Calculated properties

## wurtzite polymorph of Al0.75Sc0.25N with As substituting for 4.17 of every 100 anions, stress-free, one quasi-random Al36Sc12N46As2 cell
r²SCAN+rVV10 results
average Bader charge of Al: 2.48 e
average Bader charge of N: -2.35 e

## a-Ga2O3, O atom (bonded to 3 Ga; 3.70 Å from the defect) at interstitial H (charge -1; as H on metal; nearest metals Ga at 1.5 Å, Ga at 2.6 Å, Ga at 2.6 Å, Ga at 2.7 Å and Ga at 3.4 Å)
LAK on r²SCAN geometries results
remark: such values missed their lab check; a learned potential made the glass; usually not the lowest form at this charge
¹⁷O quadrupolar coupling constant C_Q: 4.24 MHz

## CF2C(O)CC(CF3)O adsorbed on Rh(100)
optB88-vdW//rev-vdW-DF2 results
remark: the same calculation in rev-vdW-DF2 missed its lab check
formation energy with H2O(g), CH4(g), HF(g) and H2(g) as reference species: 8.05 eV

## RuAl [Pm-3m], randomly placed F atoms on Ru sites, 6.1 per 100 lattice sites, or 12% of the Ru sites, atoms at rest, averaged over directions
r²SCAN + Kubo-Greenwood on PBEsol geometries results
remark: many defects may have changed form on relaxing; not fully relaxed
residual (zero-temperature) resistivity: 81.7 μΩ·cm
concentration-normalised residual resistivity of the defects: 13 μΩ cm per % of sites

## gaseous YEt(NH2), name: amido(ethyl)yttrium
ωB97M-V//ωB97X-D3(BJ) results
remark: not checked against measurements
adiabatic electron affinity (AEA): 0.83 eV

## W interstitial in a-SiO2, Fermi level at mid-gap
r2SCAN results
remark: not checked against measurements; a learned potential made the glass; no lower charge was tried
most stable charge state: 1 e

## ferroelectric Pca2_1 Hf0.5Zr0.5O2(001) film sandwiched between Mo(110) electrodes under short-circuit conditions, 8 cation planes thick, ordered alloy, bcc Mo strained to fit the film, abrupt single-domain model, polarization counted from cubic fluorite, with 1 O added for each outermost cation at its top interface
TASK on r²SCAN+rVV10 geometries results
remark: not checked against measurements; such voltages were far off in lab checks, mostly with the wrong sign
built-in bias Vbi (TE minus BE electron barrier, D = 0): 0.29 V

## NH3-assisted hydrolysis of the Si–N bond in the silicon nitride cluster model Si(OH)3-NHSi(OH)3 in aqueous solution, 3 further explicit waters, etchant at 1 mol/L, an alternative to the lowest path found, associative path
LC-ωPBE-D3(BJ)/SMD//B3LYP-D4 results
remark: this method missed its lab check; ωB97M-V's Si-N barriers are far below those from measured etch rates
maximum Gibbs energy rise from the reactants or any minimum to a later transition state at 25 °C: 64.3 kJ mol⁻¹